Computed values

## SiH2I2 on the Ni-terminated (100) surface of δ-Ni2Si (axes b < a < c) bearing 13.4 Si atoms per nm², slab cell with a surface area of 1.05 nm²
rev-vdW-DF2 results
remark: this method missed its lab check on clean surfaces; an adsorbate has partly split; an adsorbed state may be short-lived; it may split as it lands; it binds differently on the clean surface
adsorption energy difference from the bare surface (positive if weaker): 2.00 eV

## CH3OH coadsorbed with EtCp on Rh(211) (EtCp preadsorbed at 1.7 nm⁻²), slab cell with a surface area of 1.78 nm²
optB88-vdW//rev-vdW-DF2 results
remark: the same calculation in rev-vdW-DF2 missed its lab check on clean surfaces; the clean surface's cell may differ in width
adsorption energy difference from the bare surface (positive if weaker): 0.04 eV

## adsorbed CoCl2 on CoAl(110) (mixed Al/Co termination, C2H5 precoverage 5.5 nm⁻²), slab cell with a surface area of 0.91 nm²
RPBE//rev-vdW-DF2 results
remark: the same calculation in rev-vdW-DF2 missed its lab check on clean surfaces; the layer rearranges into a higher form than its reference, and a lower one may exist; it may split as it lands; the search may have missed a lower arrangement of the layer
adsorption energy difference from the bare surface (positive if weaker): 1.70 eV

## CH3 adsorbed on Ru(0001) precovered with 0.6 cymene per nm², 1.59 nm² cell, cymene: p-cymene
RPBE//rev-vdW-DF2 results
remark: the same calculation in rev-vdW-DF2 missed its lab check on clean surfaces; the clean surface's cell may differ in width
adsorption energy difference from the bare surface (positive if weaker): 0.16 eV

## Al(CH3)3 adsorbed on Al-terminated Al3Ta(110) precovered with 8.6 Cl per nm², 1.4 nm² cell
r²SCAN+rVV10//rev-vdW-DF2 results
remark: the same calculation in rev-vdW-DF2 missed its lab check on clean surfaces; the surface itself rearranges; the layer rearranges into a lower form than its reference; an adsorbed state may be short-lived; the layer has a lower arrangement that the search missed; may include a further rebuilding of the surface; it binds differently on the clean surface
adsorption energy difference from the bare surface (positive if weaker): 0.82 eV

## SiH(CH3)3 adsorbed on (CH3)3CN-precovered Mo(110) with 2.9 (CH3)3CN per nm², slab cell with a surface area of 1.75 nm²
optB88-vdW//rev-vdW-DF2 results
remark: the same calculation in rev-vdW-DF2 missed its lab check on clean surfaces; an adsorbed state may be short-lived; it may split as it lands; the clean surface's cell may differ in width
adsorption energy difference from the bare surface (positive if weaker): -0.05 eV

## MoH2Cp2 adsorbed on Si-terminated tetragonal MoSi2(112) precovered with 6.1 Cl per nm², slab cell with a surface area of 1.65 nm²
rev-vdW-DF2 results
remark: this method missed its lab check on clean surfaces; the surface itself rearranges; includes a transfer of charge that depends on the cell, and is probably overstated; an adsorbed state may be short-lived; the search may have missed a lower arrangement of the layer; may include a further rebuilding of the surface; it binds differently on the clean surface
adsorption energy difference from the bare surface (positive if weaker): 0.44 eV

## CH3O coadsorbed with EtCp on Ir(111) (EtCp preadsorbed at 1.9 nm⁻²), slab cell with a surface area of 1.61 nm²
rev-vdW-DF2 results
remark: this method missed its lab check on clean surfaces; the clean surface's cell may differ in width
adsorption energy difference from the bare surface (positive if weaker): 0.00 eV

## SiH3SiH2 adsorbed on Cl-precovered (8.9 nm⁻²) Si-terminated Mo3Si(110), slab cell with a surface area of 1.35 nm²
rev-vdW-DF2 results
remark: this method missed its lab check on clean surfaces; the layer rearranges into a higher form than its reference, and a lower one may exist; an adsorbate has partly split
adsorption energy difference from the bare surface (positive if weaker): 2.57 eV

## SiH4/IrSi(011) (b < a < c setting, Si-terminated) with 8.9 Cl/nm² preadsorbed, slab cell with a surface area of 1.57 nm²
rev-vdW-DF2 results
remark: this method missed its lab check on clean surfaces; an adsorbed state may be short-lived
adsorption energy difference from the bare surface (positive if weaker): 0.05 eV

## SiCl4 adsorbed on Co/Si-terminated CoSi(100) precovered with 0.6 iPr-dad per nm², 1.56 nm² cell, iPr-dad: 1,4-diisopropyl-1,4-diazabutadiene
r²SCAN+rVV10//rev-vdW-DF2 results
remark: the same calculation in rev-vdW-DF2 missed its lab check on clean surfaces; the slab's lower magnetic state isn't used; the clean surface's cell may differ in width
adsorption energy difference from the bare surface (positive if weaker): -0.05 eV

## H adatom on Al-terminated RuAl(100) at an H precoverage of 13.6 nm⁻², slab cell with a surface area of 1.61 nm²
rev-vdW-DF2 results
remark: this method missed its lab check on clean surfaces; the clean surface's cell may differ in width
adsorption energy difference from the bare surface (positive if weaker): -0.06 eV

## Al(CH3)2Cl adsorbed on Al/Ir-terminated IrAl(110) precovered with 7.8 CH3 per nm², 1.02 nm² cell
RPBE//rev-vdW-DF2 results
remark: the same calculation in rev-vdW-DF2 missed its lab check on clean surfaces; it binds differently on the clean surface
adsorption energy difference from the bare surface (positive if weaker): 1.12 eV

## Cu(acac)2 adsorbed on Al-terminated θ-CuAl2(001) precovered with 21.9 Cu per nm², 1.83 nm² cell, acac: acetylacetonate
optB88-vdW//rev-vdW-DF2 results
remark: the same calculation in rev-vdW-DF2 missed its lab check on clean surfaces; the surface itself rearranges; the layer rearranges into a lower form than its reference; an adsorbed state may be short-lived; it may split as it lands; the layer is metastable; the clean surface was searched harder than the layer
adsorption energy difference from the bare surface (positive if weaker): 1.40 eV

## SiCl4 adsorbed on Si-terminated CoSi2(111) precovered with 1.3 iPr-amd per nm², 1.49 nm² cell, iPr-amd: N,N'-diisopropylacetamidinate
r²SCAN+rVV10//rev-vdW-DF2 results
remark: the same calculation in rev-vdW-DF2 missed its lab check on clean surfaces; the clean surface's cell may differ in width
adsorption energy difference from the bare surface (positive if weaker): -0.05 eV

## RhF6 on Al/Rh-terminated RhAl(110) with 15.8 preadsorbed Rh atoms per nm², slab cell with a surface area of 1.01 nm²
rev-vdW-DF2 results
remark: this method missed its lab check on clean surfaces; the surface itself rearranges; the program warned about an electronic state; an adsorbed state may be short-lived; it may split as it lands; the clean surface was searched harder than the layer
adsorption energy difference from the bare surface (positive if weaker): 1.18 eV

## TiCl4 adsorbed on Cl-precovered (10.0 nm⁻²) Al-terminated Al3Ti(110), slab cell with a surface area of 1.4 nm²
RPBE//rev-vdW-DF2 results
remark: the same calculation in rev-vdW-DF2 missed its lab check on clean surfaces; the surface itself rearranges; an adsorbed state may be short-lived; the layer has a lower arrangement that the search missed; may include a further rebuilding of the surface; it binds differently on the clean surface
adsorption energy difference from the bare surface (positive if weaker): 1.30 eV

## SiHCl3 adsorbed on Si-terminated TaSi2(10-12) precovered with 7.9 CH3 per nm², 1.53 nm² cell
r²SCAN+rVV10//rev-vdW-DF2 results
remark: the same calculation in rev-vdW-DF2 missed its lab check on clean surfaces; the surface itself rearranges; an adsorbed state may be short-lived; the layer has a lower arrangement that the search missed
adsorption energy difference from the bare surface (positive if weaker): 0.01 eV

## TiI4 adsorbed on the H-precovered Si-terminated C54-TiSi2(111) surface (17.6 H/nm²), slab cell with a surface area of 1.36 nm²
optB88-vdW//rev-vdW-DF2 results
remark: the same calculation in rev-vdW-DF2 missed its lab check on clean surfaces; the surface itself rearranges; it may split as it lands; an adsorbed state may be short-lived; the layer has a lower arrangement that the search missed; the search may have missed a lower arrangement of the layer; may include a further rebuilding of the surface; it binds differently on the clean surface
adsorption energy difference from the bare surface (positive if weaker): 0.67 eV

## SiH3CH3/PtSi(011) (b < a < c setting, Si-terminated) with 7.6 F/nm² preadsorbed, slab cell with a surface area of 1.58 nm²
r²SCAN+rVV10//rev-vdW-DF2 results
remark: the same calculation in rev-vdW-DF2 missed its lab check on clean surfaces; the surface itself rearranges; the layer rearranges into a lower form than its reference; it may split as it lands; the layer has a lower arrangement that the search missed; may include a further rebuilding of the surface; it binds differently on the clean surface
adsorption energy difference from the bare surface (positive if weaker): -0.25 eV